| compound | space group | method | remark | result |
|---|---|---|---|---|
| Mn6Fe7 | C2/m | r²SCAN | - | ρ_calc 7.32 g/cm^3; energy relative to competing phases 100 meV per atom; cohesive energy 3.90 eV per atom; Fermi-level density of states 0.72 per eV per atom |
| HoFe6Al6 | Immm | r²SCAN | - | mean atomic volume 14.1 Å³/atom |
| Nb3MoRu | I4mm | r2SCAN+rVV10 | - | ρ_calc 9.58 g/cm^3; energy relative to competing phases 19 meV per atom; cohesive energy 6.83 eV per atom; Fermi-level density of states 0.45 per eV per atom |
| TlScSe2 (0001) surface | R-3m | r2SCAN+rVV10 | may be polar | surface energy γ 0.82 J/m^2 |